GaN (gallium nitride), Mn replacing Ga paired with a vacancy on the Ga sublattice, charge +1, spin 2, about C1 symmetry, nucleus: Ga with 4 N at 1.92 to 1.95 Å, 5.57 Å from the atom with the most spin by PBEsol on HSE06 geometries (remark: a state with opposed spins is lower; the ground state is unsure) → ⁶⁹Ga quadrupole coupling constant 11.0 MHz, N↑ − N↓ in the atom's Voronoi cell -0.002 electrons
monoclinic gallium oxide, S replacing O, charge +3, spin 1/2, on the O site with 3 Ga at a mean 1.91 Å, about C1 symmetry, nucleus: Ga with 5 O at 1.89 to 2.03 Å and 1 S at 2.51 Å, 2.51 Å from the atom with the most spin by PBEsol on HSE06 geometries (remark: this charge is never the stable one; the sign means little, as η is near 1) → ⁶⁹Ga quadrupole coupling constant -9.72 MHz